gaseous SbHF, name: fluorohydridoantimony | binary-encounter-Bethe (BEB) theory on Hartree-Fock orbitals with an ωB97M-V threshold (remark: not checked against measurements) | total EI cross section (10 eV): 0.183 Å² | total EI cross section (12 eV): 0.576 Å² | total EI cross section (15 eV): 1.31 Å² | total EI cross section (20 eV): 2.48 Å² | total EI cross section (30 eV): 4.16 Å² | total EI cross section (50 eV): 5.33 Å²
gaseous SnCl3(SMe), name: trichloro(methanethiolato)tin | binary-encounter-Bethe (BEB) theory on Hartree-Fock orbitals with an ωB97M-V threshold (remark: not checked against measurements) | total EI cross section (10 eV): 0.0254 Å² | total EI cross section (12 eV): 0.395 Å² | total EI cross section (15 eV): 2.19 Å² | total EI cross section (20 eV): 6.68 Å² | total EI cross section (30 eV): 12.7 Å² | total EI cross section (50 eV): 17.4 Å²
gaseous Ga(OiPr), name: isopropoxogallium | binary-encounter-Bethe (BEB) theory on Hartree-Fock orbitals with an ωB97M-V threshold (remark: not checked against measurements) | total EI cross section (10 eV): 0.163 Å² | total EI cross section (12 eV): 0.607 Å² | total EI cross section (15 eV): 1.71 Å² | total EI cross section (20 eV): 4.32 Å² | total EI cross section (30 eV): 8.17 Å² | total EI cross section (50 eV): 11.5 Å²
gaseous CH3CF2, name: 1,1-difluoroethyl radical | binary-encounter-Bethe (BEB) theory on Hartree-Fock orbitals with an ωB97M-V threshold (remark: not checked against measurements) | total EI cross section (10 eV): 0.0525 Å² | total EI cross section (12 eV): 0.169 Å² | total EI cross section (15 eV): 0.322 Å² | total EI cross section (20 eV): 1.05 Å² | total EI cross section (30 eV): 2.96 Å² | total EI cross section (50 eV): 5.06 Å²
gaseous ReCl3, name: rhenium trichloride | binary-encounter-Bethe (BEB) theory on Hartree-Fock orbitals with an ωB97M-V threshold (remark: not checked against measurements; Hartree-Fock's electronic state may differ from DFT's) | total EI cross section (10 eV): 0.0742 Å² | total EI cross section (12 eV): 0.251 Å² | total EI cross section (15 eV): 1.50 Å² | total EI cross section (20 eV): 4.85 Å² | total EI cross section (30 eV): 9.24 Å² | total EI cross section (50 eV): 12.8 Å²
gaseous ReOBr, name: bromooxorhenium | binary-encounter-Bethe (BEB) theory on Hartree-Fock orbitals with an ωB97M-V threshold (remark: not checked against measurements; Hartree-Fock's electronic state may differ from DFT's) | total EI cross section (10 eV): 0.0734 Å² | total EI cross section (12 eV): 0.438 Å² | total EI cross section (15 eV): 1.65 Å² | total EI cross section (20 eV): 3.98 Å² | total EI cross section (30 eV): 6.96 Å² | total EI cross section (50 eV): 9.25 Å²
gaseous MnBr(CO)5, name: bromopentacarbonylmanganese | binary-encounter-Bethe (BEB) theory on Hartree-Fock orbitals with an ωB97M-V threshold (remark: not checked against measurements; its ionization threshold is unsure; Hartree-Fock's electronic state may differ from DFT's) | total EI cross section (10 eV): 0.497 Å² | total EI cross section (12 eV): 1.40 Å² | total EI cross section (15 eV): 2.98 Å² | total EI cross section (20 eV): 5.60 Å² | total EI cross section (30 eV): 11.4 Å² | total EI cross section (50 eV): 17.1 Å²
gaseous SnF(NH2), name: amidofluorotin | binary-encounter-Bethe (BEB) theory on Hartree-Fock orbitals with an ωB97M-V threshold (remark: not checked against measurements) | total EI cross section (10 eV): 0.0234 Å² | total EI cross section (12 eV): 0.481 Å² | total EI cross section (15 eV): 1.25 Å² | total EI cross section (20 eV): 2.73 Å² | total EI cross section (30 eV): 4.90 Å² | total EI cross section (50 eV): 6.67 Å²
gaseous norbornadiene, name: bicyclo[2.2.1]hepta-2,5-diene | binary-encounter-Bethe (BEB) theory on Hartree-Fock orbitals with an ωB97M-V threshold (remark: not checked against measurements) | total EI cross section (10 eV): 0.294 Å² | total EI cross section (12 eV): 0.961 Å² | total EI cross section (15 eV): 2.45 Å² | total EI cross section (20 eV): 5.59 Å² | total EI cross section (30 eV): 10.5 Å² | total EI cross section (50 eV): 14.7 Å²
gaseous TaOBr2, name: dibromooxotantalum | binary-encounter-Bethe (BEB) theory on Hartree-Fock orbitals with an ωB97M-V threshold (remark: not checked against measurements; Hartree-Fock's electronic state may differ from DFT's) | total EI cross section (10 eV): 0.0865 Å² | total EI cross section (12 eV): 0.262 Å² | total EI cross section (15 eV): 1.84 Å² | total EI cross section (20 eV): 5.13 Å² | total EI cross section (30 eV): 9.07 Å² | total EI cross section (50 eV): 12.0 Å²
gaseous Hdmae, name: 2-dimethylaminoethanol | binary-encounter-Bethe (BEB) theory on Hartree-Fock orbitals with an ωB97M-V threshold (remark: not checked against measurements) | total EI cross section (10 eV): 0.173 Å² | total EI cross section (12 eV): 0.485 Å² | total EI cross section (15 eV): 1.35 Å² | total EI cross section (20 eV): 4.04 Å² | total EI cross section (30 eV): 8.67 Å² | total EI cross section (50 eV): 12.9 Å²
gaseous YMe3, name: trimethylyttrium | binary-encounter-Bethe (BEB) theory on Hartree-Fock orbitals with an ωB97M-V threshold (remark: not checked against measurements; Hartree-Fock's electronic state may differ from DFT's) | total EI cross section (10 eV): 0.569 Å² | total EI cross section (12 eV): 1.64 Å² | total EI cross section (15 eV): 3.58 Å² | total EI cross section (20 eV): 7.20 Å² | total EI cross section (30 eV): 11.6 Å² | total EI cross section (50 eV): 14.7 Å²
gaseous Si(vinyl)F, name: fluoro(vinyl)silicon | binary-encounter-Bethe (BEB) theory on Hartree-Fock orbitals with an ωB97M-V threshold (remark: not checked against measurements) | total EI cross section (10 eV): 0.197 Å² | total EI cross section (12 eV): 0.749 Å² | total EI cross section (15 eV): 1.72 Å² | total EI cross section (20 eV): 3.38 Å² | total EI cross section (30 eV): 6.04 Å² | total EI cross section (50 eV): 8.21 Å²
gaseous SiF3(NEt2), name: (diethylamino)trifluorosilane | binary-encounter-Bethe (BEB) theory on Hartree-Fock orbitals with an ωB97M-V threshold (remark: not checked against measurements) | total EI cross section (10 eV): 0.0962 Å² | total EI cross section (12 eV): 0.361 Å² | total EI cross section (15 eV): 1.00 Å² | total EI cross section (20 eV): 3.63 Å² | total EI cross section (30 eV): 9.07 Å² | total EI cross section (50 eV): 14.5 Å²
gaseous BF(NH2)2, name: diaminofluoroborane | binary-encounter-Bethe (BEB) theory on Hartree-Fock orbitals with an ωB97M-V threshold (remark: not checked against measurements) | total EI cross section (10 eV): 0.0247 Å² | total EI cross section (12 eV): 0.263 Å² | total EI cross section (15 eV): 0.763 Å² | total EI cross section (20 eV): 1.86 Å² | total EI cross section (30 eV): 4.16 Å² | total EI cross section (50 eV): 6.44 Å²
gaseous SnH3(OiPr), name: trihydrido(isopropoxo)tin | binary-encounter-Bethe (BEB) theory on Hartree-Fock orbitals with an ωB97M-V threshold (remark: not checked against measurements) | total EI cross section (10 eV): 0.0559 Å² | total EI cross section (12 eV): 0.327 Å² | total EI cross section (15 eV): 1.62 Å² | total EI cross section (20 eV): 4.83 Å² | total EI cross section (30 eV): 9.62 Å² | total EI cross section (50 eV): 13.5 Å²
gaseous SbH2(OEt), name: ethoxodihydridoantimony | binary-encounter-Bethe (BEB) theory on Hartree-Fock orbitals with an ωB97M-V threshold (remark: not checked against measurements) | total EI cross section (10 eV): 0.0457 Å² | total EI cross section (12 eV): 0.502 Å² | total EI cross section (15 eV): 1.77 Å² | total EI cross section (20 eV): 4.40 Å² | total EI cross section (30 eV): 8.23 Å² | total EI cross section (50 eV): 11.2 Å²
gaseous AgCl(NH3), name: amminechlorosilver | binary-encounter-Bethe (BEB) theory on Hartree-Fock orbitals with an ωB97M-V threshold (remark: not checked against measurements; Hartree-Fock's electronic state may differ from DFT's) | total EI cross section (10 eV): 0.307 Å² | total EI cross section (12 eV): 1.29 Å² | total EI cross section (15 eV): 2.80 Å² | total EI cross section (20 eV): 5.26 Å² | total EI cross section (30 eV): 8.71 Å² | total EI cross section (50 eV): 11.5 Å²
gaseous GeMe3(NSi2H6), name: (disilylamino)trimethylgermane | binary-encounter-Bethe (BEB) theory on Hartree-Fock orbitals with an ωB97M-V threshold (remark: not checked against measurements) | total EI cross section (10 eV): 0.166 Å² | total EI cross section (12 eV): 0.570 Å² | total EI cross section (15 eV): 2.53 Å² | total EI cross section (20 eV): 7.75 Å² | total EI cross section (30 eV): 15.2 Å² | total EI cross section (50 eV): 20.8 Å²
gaseous IrBr2, name: iridium dibromide | binary-encounter-Bethe (BEB) theory on Hartree-Fock orbitals with an ωB97M-V threshold (remark: not checked against measurements; Hartree-Fock's electronic state may differ from DFT's) | total EI cross section (10 eV): 0.0132 Å² | total EI cross section (12 eV): 0.307 Å² | total EI cross section (15 eV): 2.21 Å² | total EI cross section (20 eV): 5.35 Å² | total EI cross section (30 eV): 9.23 Å² | total EI cross section (50 eV): 12.0 Å²
gaseous Al(allyl), name: (allyl)aluminium | binary-encounter-Bethe (BEB) theory on Hartree-Fock orbitals with an ωB97M-V threshold (remark: not checked against measurements) | total EI cross section (10 eV): 0.979 Å² | total EI cross section (12 eV): 2.08 Å² | total EI cross section (15 eV): 3.46 Å² | total EI cross section (20 eV): 5.87 Å² | total EI cross section (30 eV): 8.95 Å² | total EI cross section (50 eV): 11.0 Å²
gaseous SiPh(OMe), name: methoxo(phenyl)silicon | binary-encounter-Bethe (BEB) theory on Hartree-Fock orbitals with an ωB97M-V threshold (remark: not checked against measurements) | total EI cross section (10 eV): 0.764 Å² | total EI cross section (12 eV): 1.99 Å² | total EI cross section (15 eV): 4.07 Å² | total EI cross section (20 eV): 8.08 Å² | total EI cross section (30 eV): 14.2 Å² | total EI cross section (50 eV): 19.2 Å²
gaseous Hf(iPr)(OMe)3, name: isopropyltrimethoxohafnium | binary-encounter-Bethe (BEB) theory on Hartree-Fock orbitals with an ωB97M-V threshold (remark: not checked against measurements; Hartree-Fock's electronic state may differ from DFT's) | total EI cross section (10 eV): 0.393 Å² | total EI cross section (12 eV): 0.839 Å² | total EI cross section (15 eV): 2.97 Å² | total EI cross section (20 eV): 7.99 Å² | total EI cross section (30 eV): 16.0 Å² | total EI cross section (50 eV): 23.1 Å²
gaseous TiI3, name: titanium triiodide | binary-encounter-Bethe (BEB) theory on Hartree-Fock orbitals with an ωB97M-V threshold (remark: not checked against measurements; its ionization threshold is unsure; Hartree-Fock's electronic state may differ from DFT's) | total EI cross section (10 eV): 0.182 Å² | total EI cross section (12 eV): 1.50 Å² | total EI cross section (15 eV): 5.33 Å² | total EI cross section (20 eV): 10.2 Å² | total EI cross section (30 eV): 15.4 Å² | total EI cross section (50 eV): 18.2 Å²